Calculated properties

amorphous oxide of Ga and Zn in the atomic ratio 2:1, Zn atom (bonded to 3 O and 1 H; to 4 O without the defect; 1.97 Å from the defect) at an O vacancy holding two H (charge 0; as two H on metals; the missing O was bonded to 2 Ga and 1 Zn; nearest metals Ga at 2.0 Å, Zn at 2.0 Å, Ga at 2.3 Å, Ga at 3.2 Å and Ga at 3.2 Å) / DFT-r2SCAN (remark: not checked against measurements; a learned potential made the glass; with the core hole its sign may differ) / initial-state Zn 1s binding-energy shift (relative to its element's mean in the defect-free film) 0.43 eV / initial-state Zn 1s binding-energy shift (relative to the same atom without the defect) 1.30 eV
amorphous oxide of In and Ga in the atomic ratio 1:2, Ga atom (neighbours O at 1.75, 1.79 and 1.82 Å; nearest metal Ga at 2.84 Å; 2.15 Å from the defect) at an O vacancy (charge +2; the missing O was bonded to 2 Ga; nearest metals Ga at 2.2 Å, Ga at 2.7 Å, Ga at 2.9 Å, In at 3.4 Å and In at 3.5 Å) / LAK on r2SCAN geometries (remark: such values missed their lab check; a learned potential made the glass) / quadrupole coupling C_Q of ⁷¹Ga 62.0 MHz / field-gradient asymmetry η 0.48
hydroxyl-terminated bixbyite In2O3(111) with 3.4 bridging OH groups per square nanometer, N atom (in C6H18N3Ti; bonded to 2 C and Ti, and to In of the surface; one of 2 alike) of the adsorbed product of the step O-H* + Ti(NMe2)4 → O-Ti(NMe2)3* + HNMe2, coverage 0.56 per nm² / r2SCAN+rVV10 (remark: the product may have lower forms) / bond length N-C 1.47 Å / bond length N-Ti 2.01 Å / bond length N-In (to the surface) 2.42 Å / height above the adsorbate-free surface's top heavy atom 1.3 Å
decomposition of surface-bound RuOF4 to surface-bound RuOF3 and F on Ru(0001) with 5.9 coadsorbed CH3 per nm², 1.02 nm² cell / rev-vdW-DF2 (remark: this method missed its lab check on clean surfaces' barriers; the saddle has no imaginary mode on a rigid slab; any barrier to entering the layer is left out) / energy of the transition state relative to the gas-phase reactant -3.95 eV
gas-phase dissociative electron attachment e⁻ + SbCl2(NHtBu) → SbCl(NHtBu) + Cl⁻ / r2SCAN-D4//ωB97X-D3(BJ) (remark: not checked against measurements) / thermochemical threshold energy at 0 K -0.05 eV
Ga2O3 with an amorphous structure, O atom (bonded to 3 Ga at 1.85 to 1.97 Å), defect-free, quenched sample 5 / r2SCAN with semicore states (remark: such values missed their lab check; a learned potential made the glass) / quadrupole coupling C_Q of ¹⁷O 5.08 MHz
In-Ga-Zn oxide (amorphous, 2:1:1 metal atomic ratio), In atom (neighbours O at 2.17, 2.19, 2.20, 2.24 and 2.26 Å; H at 1.87 Å; nearest metal Ga at 3.15 Å; 1.87 Å from the defect) at an O vacancy with one H 2.2 Å away (charge -1; as H on metal; the missing O was bonded to 1 In and 2 Ga; the metals nearest to the vacant site are Ga at 1.0 Å, Ga at 1.8 Å, In at 2.7 Å, In at 3.0 Å and Zn at 3.4 Å) / DFT-r2SCAN (remark: such values missed their lab check, which had only other elements; a learned potential made the glass; metals trap two of the electrons, and in HSE06 such forms are almost never as stable as charge +1) / quadrupole coupling C_Q of ¹¹⁵In -166 MHz / field-gradient asymmetry η 0.32
Si–N bond cleavage by aqueous NH2O⁻ in the silicon nitride cluster model SiF3-N(SiH3)2, 3 further explicit waters, etchant at 1 mol/L, associative path / ωB97M-V/SMD//B3LYP-D4 (remark: this method missed its lab check; ωB97M-V's Si-N barriers are far below those from measured etch rates) / gas-phase electronic part of the Gibbs energy barrier at 25 °C 130.2 kJ/mol / continuum solvation part of the Gibbs energy barrier at 25 °C -84.0 kJ/mol / zero-point part of the Gibbs energy barrier at 25 °C -2.2 kJ/mol / thermal enthalpy part of the Gibbs energy barrier at 25 °C 0.5 kJ/mol / entropic (-TΔS) part of the Gibbs energy barrier at 25 °C -1.7 kJ/mol
Re [No. 194], substitutional Ca / PBEsol on r2SCAN geometries (remark: not checked against measurements; may not be converged with the cell's size) / solution energy (against bulk Ca) 4.04 eV
Mo interstitial in a-Zr2Al2O7, charge +3, Fermi level at mid-gap, mean over cells' lowest sites / r2SCAN+rVV10 on r2SCAN geometries (remark: not checked against measurements; a learned potential made the glass) / solution energy (against bulk Mo) 0.38 eV
Ni(Me-amd)2 adsorbed on Al/Ni-terminated NiAl(110) precovered with 12.2 Al per nm², 1.64 nm² cell, Me-amd: N,N'-dimethylacetamidinate / rev-vdW-DF2 (remark: the surface itself rearranges; an adsorbed state may be short-lived) / net Bader charge on the adsorbate -2.80 e / work function change on adsorption -1.21 eV / highest harmonic wavenumber of the adsorbate 3076 cm-1
TiN [No. 225], periodically ordered alloy containing 1 P_N per 8 N lattice sites, neutral Ti8N7P cell of symmetry Fm-3m, in tension along [100], other stresses relaxed / DFT-r2SCAN / distance between the Ti-N neighbours that the load stretches most (at 12.5% tensile strain) 2.257 Å / distance between the Ti-N neighbours that the load stretches most (at 15% tensile strain) 2.323 Å / distance between the Ti-N neighbours that the load stretches most (at 17.5% tensile strain) 2.383 Å / distance between the Ti-N neighbours that the load stretches most (at 20% tensile strain) 2.434 Å
Nb4N3 [No. 139], Re diffusing by the vacancy mechanism, on Nb's site, paired with a vacancy of Nb / DFT-r2SCAN (remark: not checked against measurements) / solute-vacancy binding energy (positive if they attract) 0.20 eV
interstitial H in non-crystalline In-Si oxide of metal ratio In:Si = 14:1, 152-atom sample no. 6, Fermi level at the conduction band minimum, against ½H2 / HISS (remark: a learned potential made the glass; the activation energy is too high, to judge by measurements on In-Ga-Zn oxides) / lowest formation energy plus long-range migration barrier (charge +1) 0.15 eV
amorphous In-Zn oxide (In:Zn = 1:5), O atom (bonded to 4 Zn; 3.36 Å from the defect) at an O vacancy with one H 2.2 Å away (charge -1; as H on metal; the missing O was bonded to 4 Zn; the metals nearest to the vacant site are Zn at 1.6 Å, Zn at 1.6 Å, Zn at 1.9 Å, Zn at 2.3 Å and Zn at 3.4 Å) / LAK on r2SCAN geometries (remark: such values missed their lab check; a learned potential made the glass; it may ionize in a larger cell; metals trap two of the electrons, and in HSE06 such forms are almost never as stable as charge +1) / quadrupole coupling C_Q of ¹⁷O -1.59 MHz
gaseous P(NEtMe)2(OH), name: bis(ethylmethylamino)(hydroxy)phosphine / binary-encounter-Bethe (BEB) theory on G0W0 levels//ωB97X-D3(BJ) (remark: not checked against measurements) / total electron-impact ionization cross section at 10 eV 0.615 Å² / total electron-impact ionization cross section at 12 eV 1.56 Å² / total electron-impact ionization cross section at 15 eV 4.13 Å² / total electron-impact ionization cross section at 20 eV 10.3 Å² / total electron-impact ionization cross section at 30 eV 19.3 Å² / total electron-impact ionization cross section at 50 eV 26.9 Å²